{"formula": "Ge2Si", "sg": "No. 164", "xc": "DD-RSH-CAM", "theoretical width of the largest electronic gap close to EF [eV]": 0.802, "theoretical E_gap (HOMO-LUMO) [eV]": 0.802}
{"formula": "Ca4IrO6 (calcium iridium oxide)", "sg": "No. 167", "case": "S incorporated on the O sublattice, 1 of 24 replaced", "xc": "PBEsol", "theoretical width of the largest electronic gap close to EF [eV]": 2.065, "theoretical E_gap (HOMO-LUMO) [eV]": 0.000}
{"formula": "Cs2SrMgBr6 (cesium strontium magnesium bromide)", "sg": "No. 225", "xc": "PBEsol", "theoretical width of the largest electronic gap close to EF [eV]": 4.048, "theoretical E_gap (HOMO-LUMO) [eV]": 4.048}
{"formula": "HgZn5Te6 (mercury zinc telluride)", "sg": "No. 115", "xc": "GW (G₀W₀@r2SCAN)", "theoretical width of the largest electronic gap close to EF [eV]": 1.820, "theoretical E_gap (HOMO-LUMO) [eV]": 1.820}
{"formula": "ilmenite-type ZnGeO3", "case": "Sc incorporated on the Zn sublattice, 1 of 8 replaced", "xc": "r²SCAN", "theoretical width of the largest electronic gap close to EF [eV]": 3.067, "theoretical E_gap (HOMO-LUMO) [eV]": 0.000}
{"formula": "Ag2H2OFI", "sg": "No. 4", "case": "Br incorporated on the F sublattice, 1 of 4 replaced", "xc": "evGW0@r2SCAN", "theoretical width of the largest electronic gap close to EF [eV]": 3.137, "theoretical E_gap (HOMO-LUMO) [eV]": 3.137}
{"formula": "Mg4Zn3O7 (magnesium zinc oxide)", "sg": "No. 146", "xc": "BEEF-vdW", "theoretical width of the largest electronic gap close to EF [eV]": 2.477, "theoretical E_gap (HOMO-LUMO) [eV]": 2.477}
{"formula": "SiO2", "sg": "No. 12", "xc": "SOGGA", "theoretical width of the largest electronic gap close to EF [eV]": 5.598, "theoretical E_gap (HOMO-LUMO) [eV]": 5.598, "experiment": "SiO2 (phase not stated): band gap 8.8 eV (approximate value)"}
{"formula": "In2GaAlSb4 (indium gallium aluminum antimonide)", "sg": "No. 115", "case": "Tl incorporated on the In sublattice (site 2 of 3), 1 of 8 replaced", "xc": "HSE06", "theoretical width of the largest electronic gap close to EF [eV]": 0.590, "theoretical E_gap (HOMO-LUMO) [eV]": 0.590}
{"formula": "Cd3Ga2HfO8 (cadmium gallium hafnium oxide)", "sg": "No. 8", "xc": "HSE12", "theoretical width of the largest electronic gap close to EF [eV]": 3.184, "theoretical E_gap (HOMO-LUMO) [eV]": 3.184}
{"formula": "Zn7S5Te2", "sg": "No. 1", "case": "P incorporated on the S sublattice (site 3 of 5), 1 of 10 replaced", "xc": "HSE06", "theoretical width of the largest electronic gap close to EF [eV]": 1.817, "theoretical E_gap (HOMO-LUMO) [eV]": 0.000}
{"formula": "Mg2GeO4", "sg": "Fd-3m", "xc": "PBE0", "theoretical width of the largest electronic gap close to EF [eV]": 5.997, "theoretical E_gap (HOMO-LUMO) [eV]": 5.997, "experiment": "Mg2GeO4 (spinel, Fd-3m): optical gap 5.1 eV (film, spectroscopic ellipsometry)"}
{"formula": "Zr2N2O", "sg": "No. 139", "xc": "HSE06", "theoretical width of the largest electronic gap close to EF [eV]": 2.692, "theoretical E_gap (HOMO-LUMO) [eV]": 2.692}
{"formula": "Ga5Al3P5As3", "sg": "No. 6", "case": "neutral As-on-Al antisite defect (site 2 of 3), 32-site supercell", "xc": "HSE06", "theoretical width of the largest electronic gap close to EF [eV]": 0.666, "theoretical E_gap (HOMO-LUMO) [eV]": 0.000}
{"formula": "Cs3RbBr4 (cesium rubidium bromide)", "sg": "No. 65", "case": "Cl incorporated on the Br sublattice (next to 5 Cs and 1 Rb), 1 of 16 replaced", "xc": "r2SCAN+rVV10", "theoretical width of the largest electronic gap close to EF [eV]": 4.710, "theoretical E_gap (HOMO-LUMO) [eV]": 4.710}
{"formula": "In2Ga6P7As", "sg": "No. 160", "xc": "HSE06", "theoretical width of the largest electronic gap close to EF [eV]": 1.711, "theoretical E_gap (HOMO-LUMO) [eV]": 1.711}
{"formula": "LaYO3 (lanthanum yttrium oxide)", "sg": "No. 156", "case": "neutral missing O atom (3-fold site), 30-site supercell", "xc": "HSE06@PBE", "theoretical width of the largest electronic gap close to EF [eV]": 3.851, "theoretical E_gap (HOMO-LUMO) [eV]": 1.844}
{"formula": "rock-salt ZnO", "sg": "No. 225", "xc": "r²SCAN", "theoretical width of the largest electronic gap close to EF [eV]": 1.516, "theoretical E_gap (HOMO-LUMO) [eV]": 1.516, "experiment": "ZnO (P63mc): band gap 3.2 eV (bulk)"}
{"formula": "Ga2AlAs3", "sg": "P31m", "case": "Si substituting for Ga (site 1 of 2), 1 in 12", "xc": "LDA", "theoretical width of the largest electronic gap close to EF [eV]": 0.502, "theoretical E_gap (HOMO-LUMO) [eV]": 0.000}
{"formula": "hexagonal Mg3BN3", "xc": "AM05", "theoretical width of the largest electronic gap close to EF [eV]": 1.428, "theoretical E_gap (HOMO-LUMO) [eV]": 1.428}
{"formula": "SnC2O4", "sg": "No. 15", "case": "As incorporated on the Sn sublattice, 1 of 6 replaced", "xc": "rVV10", "theoretical width of the largest electronic gap close to EF [eV]": 1.762, "theoretical E_gap (HOMO-LUMO) [eV]": 0.072}
{"formula": "CdCN2", "sg": "No. 166", "case": "Sn incorporated on the Cd sublattice, 1 of 8 replaced", "xc": "vdW-DF-C09", "theoretical width of the largest electronic gap close to EF [eV]": 1.763, "theoretical E_gap (HOMO-LUMO) [eV]": 1.763}
{"formula": "Ca3BSbO3", "sg": "No. 194", "case": "P incorporated on the O sublattice, 1 of 18 replaced", "xc": "HSE06", "theoretical width of the largest electronic gap close to EF [eV]": 2.060, "theoretical E_gap (HOMO-LUMO) [eV]": 0.350, "net spin magnetic moment per cell [μ_B]": 1, "maximum atom-resolved spin moment [μ_B]": 0.166}
{"formula": "BaO6Br2", "sg": "No. 15", "case": "neutral missing O atom (site 1 of 3), 36-site supercell", "xc": "DD-RSH-CAM", "theoretical width of the largest electronic gap close to EF [eV]": 6.611, "theoretical E_gap (HOMO-LUMO) [eV]": 6.611}